Q: What does DFT (PBEsol) give for the rock-salt HoBi(001) surface (6.3 Å film)?
A: The E_vac − E_F is 4.58 eV.

Task: estimate the DFT (PBE) result for the (001) surface of Ni3Sn2Sb2 (C2/m) (10.2 Å film) (remark: doubtful: it includes the strain energy of another functional's geometry).
Answer: surface energy γ 0.58 J m-2

Q: What does DFT (PBEsol) give for the (001) surface of AuCu2Sn (Cmcm) (8.8 Å film)?
A: The E_vac − E_F is 4.63 eV.

Q: What does DFT-LDA give for the fluorite-type CoSi₂(110) surface (Fm3̄m) (9.4 Å film)?
A: The electronic DOS in a window of about ±0.2 eV centered on the Fermi energy is 0.555 states/eV per atom.